formula	case	theory	remark	result
clean copper (111) surface	ordered monolayer of the carboxylic acid C7H5F9O2 (R-COOH → RCOO* + ½ H2, R = 1H,1H,2H,2H-perfluorohexyl), 3.64 molecules per nm², 2 per cell	BEEF-vdW on rev-vdW-DF2 geometries	not checked against measurements	monolayer formation energy per molecule from the uncoated substrate and the vapor (negative values favorable) -0.89 eV; Φ_bare 4.97 eV
clean α-Al2O3(0001) surface	ordered monolayer of the carboxylic acid C12H24O2 (R-COOH → RCOO* + H*, R = undecyl, H* on a surface anion), 2.56 molecules per nm², 1 per cell	r2SCAN+rVV10 on rev-vdW-DF2 geometries	not checked against measurements	monolayer formation energy per molecule from the uncoated substrate and the vapor (negative values favorable) -2.99 eV